Simulation summary

With HSE, we obtain for an N atom (bonded to 1 H at 1.01 Å and 2 Si at 1.71 to 1.75 Å; 5.1 Å from the defect's centre; 2.9 Å into the amorphous Si3N4 from the interface) at an N vacancy (charge 0; spin moment 1 μB; 5.8 Å into the amorphous Si3N4 from the interface) in a stack of SiO2/Si3N4 stack (remark: one small model of the interface; atoms move off their sites) a ground-state intrinsic atomic orbital (IAO) charge on the nitrogen atom of -1.03 e. With r²SCAN+rVV10, we obtain for monolayer SnS2 on monolayer GaS in antiparallel AbbA BaC stacking (stacking written from the bottom layer up, anion sites capitalized, lattice mismatch fully accommodated by strain) (remark: not checked against measurements) a highest valence-band energy minus the top-side vacuum energy, at 0.24 of the way from the Γ point to the K point of -6.373 eV, a fraction of the VBM state localized on layer 1 from the bottom of 93 %, a fraction of the VBM state localized on layer 2 from the bottom of 7 %, a M-valley conduction band edge Ec relative to the vacuum level on the upper side of -5.128 eV, a contribution of layer 1 from the bottom to the conduction band minimum of 2 % and a contribution of layer 2 from the bottom to the conduction band minimum of 98 %. With r²SCAN, we obtain for an O atom (bonded to 1 In and 2 Zn at 1.89 to 2.07 Å) in amorphous In-Zn oxide (In:Zn = 1:1) (defect-free, quenched sample 2) (remark: such values missed their lab check; a learned potential made the glass) a C_Q (e²qQ/h) of ¹⁷O of 4.74 MHz and a η (EFG) of 0.11. Calculations on splitting of chemisorbed Nb(CH3)2 into adsorbed Nb(CH2)(CH3) and a hydrogen adatom on Si-terminated NbSi2(10-12) with harmonic transition-state theory on r²SCAN+rVV10//rev-vdW-DF2 (remark: the same calculation in rev-vdW-DF2 missed its lab check on barriers) yield a log10 of the reverse rate coefficient in s⁻¹ per surface site at 300 °C, for unit coverages of the reacting species of 0.1. With r²SCAN on HSE06 geometries, we obtain for the complex formed by a H interstitial defect and a Sr vacancy in antiferrodistortive O3SrTi (charge 0, spin 1/2, about C1 symmetry, nucleus: O with 2 Ti at 1.88 to 1.98 Å and 3 Sr at 2.61 to 2.78 Å, 2.77 Å from the atom with the most spin) (remark: this charge is never the stable one; some of the distortion may be the host's own) a net unpaired spin inside the atomic Voronoi polyhedron of 0.044 electrons. With rev-vdW-DF2, we obtain for osmium ad-atom on a single freestanding sheet of 2H-phase MoTe2 (remark: the same atoms are lower as another defect; such values missed their lab check) a (1+/0) CTL above the VBM of -0.11 eV, a (1+/0) CTL below the CBM of 1.22 eV, an ε(+1/0) − E_vac of -5.19 eV, a (0/1−) CTL above the VBM of 0.91 eV, a (0/1−) CTL below the CBM of 0.19 eV and an ε(0/-1) − E_vac of -4.17 eV. Calculations on an N atom (bonded to 2 Ru and Al of the surface) of adsorbed atomic N on clean RuAl(110) (coverage 1.00 × 10¹⁴ cm⁻²) with r²SCAN+rVV10 yield a smallest r(N–Ru) to a substrate atom of 1.84 angstrom, a maximum N–Ru bond distance to the substrate of 1.85 angstrom, a N–Al bond length to the surface of 2.02 angstrom and a vertical offset Δz from the highest non-H atom of the pre-adsorption surface of 1.1 angstrom. Calculations on Br⁻ formation from gaseous GaHBr by electron-induced ion-pair dissociation, leaving GaH⁺ with B2GP-PLYP-D3(BJ)//ωB97X-D3(BJ) (remark: not checked against measurements) yield a thermochemical reaction threshold ΔE(0 K) of 7.52 eV. Calculations on the dissociative attachment process e + CoCl(NH2) → Cl + Co(NH2)⁻ in the gas phase with PBE0-D3(BJ)//ωB97X-D3(BJ) (remark: not checked against measurements) yield a thermochemical reaction threshold ΔE(0 K) of 3.61 eV. Calculations on an In atom (with a share of the trapped electrons; neighbours O at 2.21, 2.22, 2.25 and 2.36 Å; nearest metal Zn at 2.72 Å; 1.84 Å from the defect) at an O vacancy holding one H (charge -1; as H on metal; the missing O was bonded to 3 In and 1 Zn; nearest metals Zn at 1.8 Å, In at 1.8 Å, In at 2.2 Å, Zn at 2.9 Å and In at 3.2 Å) in In-Zn-O in the amorphous phase (In:Zn at. ratio 2:1) with r²SCAN (remark: such values missed their lab check, which had only other elements; a learned potential made the glass; it may ionize in a larger cell; metals trap two of the electrons, and in HSE06 such forms are almost never as stable as charge +1) yield an indium-115 quadrupolar coupling C_Q of -321 MHz and a η (EFG) of 0.85. With ωB97M(2)//PBE0-D3(BJ), we obtain for the gas-phase reaction [AlCl2(NEt2)]2 → 2 AlCl2(NEt2) (remark: not checked against measurements) a dissociation enthalpy ΔH at 298 K of 278.0 kJ mol⁻¹. With optB88-vdW//rev-vdW-DF2, we obtain for Al(Me-amd)(C2H5)2/NiAl(110) (Al/Ni termination) (Me-amd: N,N'-dimethylacetamidinate) (remark: the same calculation in rev-vdW-DF2 missed its lab check on binding energies) an adsorption free energy in the harmonic approximation at 200 °C and 10 Pa of 0.19 eV, an adsorption free energy in the harmonic approximation at 300 °C and 10 Pa of 0.54 eV and an adsorption free energy in the harmonic approximation at 400 °C and 10 Pa of 0.89 eV. With r²SCAN + one-dimensional multiphonon theory with HSE06 coupling, we obtain for interstitial N in wurtzite GaN (P63mc) (net spin 1 μB at charge 0 and 0 μB at charge -1) (remark: other routes probably dominate; such values missed their lab check badly, and real capture can be far faster) a σn (direct multiphonon, 300 K, q = 0) of 2.7e-20 cm² and a direct multiphonon hole capture cross-section at 300 K, charge state -1 of 7.5e-21 cm². With LDA, we obtain for (Dy, H) co-doped anatase TiO2 (1 Dy_Ti + 1 H_i in 8 f.u.) (lowest in energy of the arrangements tried, relaxed to σij = 0, P1 space group, ideal anatase frame with a ≤ b, one domain, fixed-strain response at 0 K) (remark: the same calculation in r2SCAN+rVV10 missed its lab check; functionals disagree over twofold along one direction; the cell is polar, so this may be a frozen ferroelectric's response) a mean zero-frequency dielectric permittivity ε(0) of 33.1, a static dielectric tensor component εaa of 33.5, a static dielectric tensor component εbb of 42.5 and a static relative permittivity along the c axis of 23.4. Calculations on the reaction MoOF4 → MoOF3* + F* at a full inhibitor layer of acetic acid (bound by AcOH + OH* → C2H3O2* + H2O; 5.4 per nm²) on non-crystalline Al2O3 with 7.2 surface OH groups per square nanometer (1.11 nm² surface unit cell) with rev-vdW-DF2//r²SCAN+rVV10 (remark: not checked against measurements; an unconfirmed saddle; one patch of a glass that a learned potential made; the reference layer relaxed to a lower form; the slab has a lower form) yield a TS energy on the inhibited surface relative to that on the uninhibited surface, each at its best site of 1.87 eV. Calculations on gaseous RuO2Cl2 (name: dichlorodioxoruthenium) with ωB97M-V without VV10//ωB97X-D3(BJ) yield a permanent dipole moment (PDM) of 0.82 D. With r²SCAN-D4//rev-vdW-DF2, we obtain for solid Hf(C11H19O2)4 (C11H19O2 has SMILES CC(C)C(=O)C=C([O-])CC(C)(C)C) (molecular crystal in the C2/c structure, primitive cell of 2 formula units) (remark: the same calculation in rev-vdW-DF2 missed its lab check on differences between like compounds) a ΔE_sub (static, no vibrations) of 169.5 kJ mol⁻¹, an enthalpy change on sublimation at 298 K of 167.3 kJ mol⁻¹ and a D4 dispersion contribution to the static sublimation energy of 131.0 kJ mol⁻¹. With r²SCAN, we obtain for an In atom (neighbours O at 2.10, 2.12, 2.13, 2.20 and 2.23 Å; nearest metal Zn at 2.87 Å; 2.47 Å from the defect) at interstitial H (charge +1; as a hydroxyl; nearest metals In at 2.5 Å, Zn at 2.6 Å, In at 2.8 Å, In at 2.8 Å and Zn at 2.8 Å) in amorphous mixed oxide of indium, gallium and zinc in the atomic proportions 3:1:1 (remark: such values missed their lab check, which had only other elements; a learned potential made the glass; includes a lasting rearrangement of the glass) an indium-115 quadrupolar coupling C_Q of 314 MHz and a η (EFG) of 0.34. Calculations on gaseous SiF4(NH2Me) with PBE0-D3(BJ) yield a Si-F bond distance, center to ligand of 1.601 angstrom, a Si-N bond distance, center to ligand of 2.049 angstrom, a central Si atomic charge from intrinsic atomic orbitals of 2.03 e and a central-atom Si charge from Bader charge analysis of 3.33 e. With harmonic transition-state theory on optB88-vdW//rev-vdW-DF2, we obtain for transfer of the cyclic CCHCHCHCH ligand from adsorbed Mo(cyclo[CCHCHCHCH])(CH2CHCH2)(CO)2 to the Mo(111) surface, giving Mo(CH2CHCH2)(CO)2* and cyclo[CCHCHCHCH]* (remark: the same calculation in rev-vdW-DF2 missed its lab check on barriers; the saddle has no imaginary mode on a rigid slab; the barrier may be far too high, as the path may not begin at the reactant's lowest pose) a log10(k1/s⁻¹), forward step, T = 200 °C of 9.1, a log10(k1/s⁻¹), forward step, T = 300 °C of 9.7, a log10(k1/s⁻¹), forward step, T = 400 °C of 10.2 and a log10 of the reverse rate coefficient in s⁻¹ per surface site at 300 °C, for unit coverages of the reacting species of 2.1. Calculations on the etch reaction NiF2(s) + 2 CH4(g) → Ni(CH3)2(g) + 2 HF(g) of bulk solid NiF2 (P42/mnm) with rev-vdW-DF2//r²SCAN+rVV10 (remark: only r2SCAN+rVV10 has a lab check's verdict; another spin state is close in energy) yield an energy of the overall reaction per atom removed of 4.24 eV. With r²SCAN+rVV10, we obtain for the reaction Hf(NEtMe)4 → C12H31HfN4* + H* (by C-H scission; Hf(NEtMe)4 = tetrakis(ethylmethylamido)hafnium) at a full inhibitor layer of acetylacetone (enol) (bound by Hacac → C5H7O2* + ½ H2; 2.7 per nm²), less one molecule per cell, on bare W(110) (1.48 nm² cell) (remark: not checked against measurements; other bonds change too) a reaction energy with the products still adsorbed, referenced to the separated reactants of -1.55 eV. Calculations on Si–Si scission by aqueous HF/CH3COOH in Si(SiH3)F2-SiH3 (Si cluster model) (associative route in 1 M pre-associated etchant with 3 extra explicit solvent waters) with PBE0-D3(BJ)/SMD//B3LYP-D4 (remark: this method missed its lab check; no saddle was found, so a constrained structure stands in for it) yield a free energy of the second transition state (Si–Si bond breaking) with respect to the isolated reactants at 25 °C of 79.5 kJ mol⁻¹. Calculations on a Zn atom (bonded to 4 O; 2.96 Å from the defect) at interstitial H (charge -1; as H on metal; nearest metals Zn at 1.6 Å, Zn at 1.9 Å, In at 2.9 Å, Zn at 3.0 Å and Zn at 3.0 Å) in amorphous In-Zn oxide (In:Zn = 1:3) with r²SCAN (remark: not checked against measurements; a learned potential made the glass; usually not the lowest form at this charge; without the cell's charged background, about 0.2 eV higher per unit of positive charge; with the core hole its sign may differ) yield a Zn 1s XPS binding energy shift (initial-state approximation) referenced to the mean of all Zn sites in the defect-free film of 0.07 eV and a Zn 1s binding energy shift in the initial-state approximation, relative to the same atom without the defect of -0.09 eV.